The 28 In atoms in amorphous oxide with a metal composition of In:Ga:Zn = 2:1:2 (pristine, quenched model 5) was studied in DFT-r2SCAN (remark: not checked against measurements; a learned potential made the glass), where its average initial-state In 1s binding energy shift of the 17 atoms coordinated by 5 O, relative to the average over all In atoms equals 0.10 eV and its average initial-state In 1s binding energy shift of the 9 atoms coordinated by 6 O, relative to the average over all In atoms equals -0.23 eV.